Compound & Symmetry & System & Method & Remark & Result & observed \\
\hline
ErCrO4 & I4122 & neutral O vacancy, O-rich & r2SCAN+U & - & energy of formation 3.95 eV & - \\
CaCuCrS3(10-1) surface & P2_1/m & Ca termination above S, from the bulk band edges & hybrid DFT (HSE06) & - & ionization potential 3.10 eV & - \\
Si & - & substitutional Ga dopant complexed with a substitutional C dopant & hybrid DFT (HSE06) & - & binding energy Eb (C_Si (q = 0) + Ga_Si (q = -1) ⇌ (C_Si-Ga_Si) (q = -1), isolated defects minus complex) 0.36 eV & - \\
MnFeAl2(001) surface & Pmmm & Al termination above Fe and, on the other side, Mn termination above Al & DFT (r2SCAN) & - & averaged surface energy E_surf 1.96 J/m²; tensile surface stress averaged over both faces and all in-plane directions 2.0 N/m & - \\
In2AsP & P-4m2 & interstitial P & r2SCAN+rVV10 with HSE06 band edges & - & zero-phonon line (ZPL) for hole capture at q = 0 0.66 eV; Franck–Condon shift for hole capture at charge 0 0.63 eV & - \\
HfZr3Ru4 & R-3m & (10-11) surface, ending in half a plane of Zr over Ru, Zr, Ru and Hf & DFT (r2SCAN) & - & mean of the two principal surface stresses (tension positive) 2.1 N/m & - \\
Al2Si2O7 & C2/c & substitutional Nd impurity at the Al site & r2SCAN with HSE06 band edges & further charges may be stable & 0–0 transition energy for electron capture starting from charge state +1 5.44 eV; Franck-Condon shift dFC for capture of an electron by a center of charge +1 1.70 eV; average phonon energy for electron capture in charge state +1 75 meV; classical barrier for nonradiative electron capture in the +1 charge state 2.04 eV; Eem (radiative e⁻ capture, initial charge +1) 3.73 eV; emission bandwidth at 300 K for electron capture by a center of charge +1 0.89 eV & - \\
A-type Dy2O3 & - & substitutional Fe impurity at the Dy site & r2SCAN with HSE06 band edges & - & number of unpaired electrons outside 4f shells in charge state +3 2; number of unpaired electrons outside 4f shells in charge state +2 3; number of unpaired electrons outside 4f shells in charge state +1 4; number of unpaired electrons outside 4f shells in charge state 0 5; number of unpaired electrons outside 4f shells in charge state -1 4; number of unpaired electrons outside 4f shells in charge state -2 3 & - \\
Pb3GeO5 & P2_1 & H interstitial & DD-RSH-CAM & - & (1+/1-) transition level above the valence band 3.34 eV; (1+/1-) transition level below the conduction band 0.62 eV & - \\
ilmenite-type MnSnO3(01-12) surface & - & O termination above O and Mn & r2SCAN+U & - & specific surface energy 1.29 J/m² & - \\
SbTeSe(001) surface & C2/m & Sb termination above Se and, on the other side, Te termination above Te & r2SCAN+rVV10 & - & averaged surface energy E_surf 0.46 J/m²; tensile surface stress averaged over both faces and all in-plane directions 0.1 N/m & - \\
NiSi(010) surface & Pmmn & NiSi termination above NiSi & DFT (r2SCAN) & - & E_vac − EF 4.95 eV & NiSi (Pnma): work function 4.82 eV \\
HfO2 & Pca2_1 & vacancy on the Hf sublattice complexed with a substitutional Zr impurity at the Hf site & hybrid DFT (HSE06) & Zr_Hf–v_Hf(0) has rearranged away from the named sites; the host may rearrange around Zr_Hf–v_Hf(0); Zr_Hf–v_Hf can rearrange into a lower defect; shallow levels aren't counted & highest stable charge state q_max 0 e & - \\
double perovskite Sr2ScSbO6 & P2_1/c & substitutional N impurity at the O site, 4e Wyckoff site, (x, y, z) = (0.31, 0.23, 0.03) & r2SCAN with HSE06 band edges & - & number of unpaired electrons in the +1 charge state 2; number of unpaired electrons in the 0 charge state 1; number of unpaired electrons in the -1 charge state 0.00 & - \\
MgNiO2(101) surface & I4_1/amd & MgO termination above NiO & r2SCAN+U & - & surface relaxation Δz of the outer Mg atoms (relative to the slab center, outward positive) -0.10 angstrom; surface relaxation Δz of the outer O atoms (relative to the slab center, outward positive) 0.01 angstrom & - \\
MgSiTeO6(0001) surface & P-31c & a half-occupied layer of Mg termination above 3 O & DFT (r2SCAN) & - & computed Eg(surface) 3.82 eV & - \\
WSeS & P-6m2 & S on W's site, site 1d at 1/3 2/3 0.5, in the growth that favours it most & r2SCAN+rVV10 with HSE06 band edges & further charges may be stable & defect formation energy with EF halfway between the VBM and CBM 3.79 eV & - \\
CuSbS3 & R-3 & Sb-on-Cu antisite, at the defect's most favorable μ limit & r2SCAN+rVV10 with HSE06 band edges & further charges may be stable & formation energy (charge +2, Fermi level at VBM) -0.54 eV; formation energy (charge +1, Fermi level at VBM) 0.29 eV; formation energy (charge 0, Fermi level at VBM) 1.15 eV & - \\
Bi14Mo5O36 & C2 & substitutional N impurity at the O site, Wyckoff 4c, x = 0.2, y = 0.75, z = 0.96 & r2SCAN with HSE06 band edges & - & number of unpaired electrons in the +3 charge state 0.00; number of unpaired electrons in the +2 charge state 1; number of unpaired electrons in the +1 charge state 0.00; number of unpaired electrons in the -1 charge state 0.00 & - \\
YBiSe3 & P2_1/m & Bi-on-Se antisite, Wyckoff position 2e (0.75, 0.25, -0.02), at the chemical potential limit most favorable to the defect & r2SCAN+rVV10 with HSE06 band edges & further charges may be stable & formation energy (charge +3, Fermi level at VBM) -0.69 eV; formation energy (charge +2, Fermi level at VBM) 0.03 eV; formation energy (charge +1, Fermi level at VBM) 0.39 eV; formation energy (charge 0, Fermi level at VBM) 0.79 eV; formation energy (charge -1, Fermi level at VBM) 1.56 eV & - \\
Sr2BiGaO6(110) surface & I4/m & a half-occupied layer of Sr2O2 termination above O & DFT (r2SCAN) & - & specific surface energy 1.28 J/m² & - \\
4H-SiC & P63mc & Ge on Si's site next to P on Si's site & hybrid DFT (HSE06) & shallow levels aren't counted & sole stable charge state q 1 e & - \\
Ba2TiSi2O8 & P4bm & neutral vacancy on the Ba sublattice, Ba-rich & DFT (r2SCAN) & - & energy of formation 11.00 eV & - \\
SrGa2Si2O8 & C2/c & F on O's site, site 8f at 0.14 0.46 0.39, in the growth that favours it most & r2SCAN with HSE06 band edges & - & defect formation energy with EF halfway between the VBM and CBM 0.71 eV & - \\
Fe4Pt & I4/m & (100) surface, ending in Fe over Fe and Pt & DFT (r2SCAN) & - & mean of the two principal surface stresses (tension positive) 2.8 N/m & - \\
PdPt2F9(101) surface & C2 & PtF2 termination above F & DFT (r2SCAN) & - & specific surface energy 0.22 J/m² & - \\
Nb3VS6(10-11) surface & P6_322 & Nb termination above S, S, Nb, S and V & DFT (r2SCAN) & - & E_vac − EF 3.86 eV & - \\
BN & F-43m & O on N's site next to O on N's site & PBE0 & - & (2+/0) transition level above the valence band 4.39 eV & - \\
Ni(BF4)F(010) surface & C2/c & 2 F termination above B, from the bulk band edges & r2SCAN+U & - & electron affinity χ 4.44 eV & - \\
BaAl(BO3)F2 & P-62c & substitutional K impurity at the Ba site, at the defect's most favorable μ limit & r2SCAN with HSE06 band edges & further charges may be stable & defect formation energy with EF halfway between the VBM and CBM -0.48 eV & - \\
NaTa3O8 & Ibam & Mn on Ta's site, site 8j at 0.24 0.26 0 & r2SCAN with HSE06 band edges & - & (2-/3-) triple acceptor level above the valence band 3.63 eV; (2-/3-) triple acceptor level below the conduction band 0.60 eV & - \\
Bi2TeSeI2 & Pm & - & r2SCAN+rVV10 & - & monolayer thickness excluding van der Waals radii 3.95 angstrom; interlayer d-spacing of the bulk 6.88 angstrom; shortest interatomic distance between layers 3.95 angstrom & - \\